Computed values

crystal & symmetry & case & functional & remark & result \\
\hline
intermetallic MgCdSc3Ag & I4/mmm & -1% (110) biaxial strain & r2SCAN+SOC & - & density of states within about 0.4 eV of the Fermi level 0.869 states/eV per atom \\
ruthenium cobalt nickel silicide RuCoNi2Si8 & R-3m & at 6 GPa & DFT-PBEsol & - & density of states within about 0.4 eV of the Fermi level 0.255 states/eV per atom \\
uranium ruthenium boride URuB4 & Cmmm & +2% uniaxial deformation along [001] & DFT-r2SCAN & - & density of states within about 0.4 eV of the Fermi level 0.856 states/eV per atom; energy relative to the unstrained cell 4.554 meV/atom; uniaxial stress, positive in tension 7.006 GPa \\
NbS2 (niobium disulfide) & P63/mmc & -2% uniaxial deformation along [11-20] & GFN1-xTB (tight binding) & doubtful: it relaxed to a cell whose proportions differ from the given one's by over 8% & density of states within about 0.4 eV of the Fermi level 0.906 states/eV per atom; energy relative to the unstrained cell 1.546 meV/atom; uniaxial stress, positive in tension -1.938 GPa \\
MnPt3Ni12 & P4/mmm & - & DFT-HSE06 & - & density of states within about 0.4 eV of the Fermi level 0.391 states/eV per atom; spin polarisation near the Fermi level -45.50 %; largest spin moment on one atom 4.058 μB \\
intermetallic Y5ScNi2Zn4 & C2/m & +1% (001) biaxial strain & DFT-PBEsol & - & density of states within about 0.4 eV of the Fermi level 0.715 states/eV per atom; energy relative to the unstrained cell 1.617 meV/atom; mean in-plane stress, positive in tension 1.353 GPa \\
Mn2Ga2S5 & P-3m1 & spins ferromagnetic & rev-vdW-DF2 & - & density of states within about 0.4 eV of the Fermi level 0.306 states/eV per atom; spin polarisation near the Fermi level 3.82 %; largest spin moment on one atom 4.039 μB \\
niobium ruthenium silicide NbRu6Si5 & Cmmm & - & DFT-r2SCAN & - & density of states within about 0.4 eV of the Fermi level 0.540 states/eV per atom \\
intermetallic VFePd4 & Cmmm & - & DFT (LDA) & doubtful & density of states within about 0.4 eV of the Fermi level 0.855 states/eV per atom; largest spin moment on one atom 2.473 μB \\
intermetallic Mn3Zn11 & Immm & -3% (001) biaxial strain & DFT-r2SCAN & - & density of states within about 0.4 eV of the Fermi level 0.353 states/eV per atom; spin polarisation near the Fermi level -37.82 %; largest spin moment on one atom 3.808 μB \\
intermetallic Co2Rh4Ni5 & P-1 & - & DFT-r2SCAN & - & density of states within about 0.4 eV of the Fermi level 1.091 states/eV per atom; spin polarisation near the Fermi level -40.66 %; largest spin moment on one atom 2.084 μB \\
Mn2IrCo2PdAl2 & P-4m2 & - & DFT-r2SCAN & - & density of states within about 0.4 eV of the Fermi level 0.362 states/eV per atom; spin polarisation near the Fermi level 38.49 %; largest spin moment on one atom 3.459 μB \\